According to r²SCAN+rVV10, the MgGa2S4 (2 1 1) surface [#82] has a surface energy σ of 0.72 J/m^2.
At the DFT-r2SCAN level, the MnFeGa (1 0 3) surface [#62] shows a WF of 4.36 eV.
According to DFT-HSE06, Sr(SCN)2 [#15] has a calculated direct band gap of 5.08 eV.
At the DFT-r2SCAN level, the Hf2Co (1 1 0) surface [#140] shows a WF of 3.67 eV.
According to DFT-PBEsol, ScNi2Si3 [#139] has a G-modulus of 77 GPa and a Young's modulus E of 197 GPa.
At the DFT-HSE06 level, Ba3N2 [#167] shows a calculated band gap of 0.81 eV.
According to DFT-r2SCAN, the Ta2MnFe3 (10-12) surface [#194] has a surface energy σ of 2.85 J/m^2.
According to r²SCAN+U, pyrochlore Lu2V2O7 [Fd-3m] has a volume expansion upon Li insertion of 8.6 %, an average open-circuit voltage (OCV) for Li insertion of 1.11 V, an energy above competing phases after full Li insertion of 124 meV/atom and an average binding energy E_b of Li inserted into the lattice voids of 1.11 eV.
According to r²SCAN+U, SrFeSbO5 [#55] has a density of 5.42 g/cm³ and an energy above the lowest-energy combination of other phases of 68 meV/atom.
At the DFT-r2SCAN level, MnCo3Ge2 [#164] shows a density of 8.89 g/cm³, an energy above the lowest-energy combination of other phases of 52 meV/atom, an energy of cohesion of 4.36 eV atom⁻¹ and a density of states at the Fermi level of 0.30 per eV per atom.
According to DFT-r2SCAN, Zr8Co2N [#12] has a magnetization M of 0.00 μ_B/atom.
According to DFT-r2SCAN, the Mg2TeSe (01-18) surface [#160] has a surface energy σ of 0.42 J/m^2.
According to r²SCAN+U, RbCuO2 [#63] has a G-modulus of 16 GPa and a Young's modulus E of 42 GPa.
At the r²SCAN+rVV10 level, Hg3ZnS4 [#215] shows a density of 6.92 g/cm³, an energy above the lowest-energy combination of other phases of 42 meV/atom and an energy of cohesion of 2.41 eV atom⁻¹.
At the DFT-HSE06 level, AgZn2AlS4 [#82] shows a calculated band gap of 2.96 eV.
At the PBEsol+DMFT at 600 K level, Co3(BO3)(PO4) [#8] shows a percentage of magnetic-ion-derived states at the poorer edge of the DMFT gap E_g, reported as 0 if E_g is zero or set by a wide band of 88 %.